Ba4Bi2O (P21/m, no. 11), neutral interstitial H atom, simulation box of 28 atoms by HSE (remark: doubtful) → net spin moment of the cell 0.256 μB, largest spin moment on one atom 0.088 μB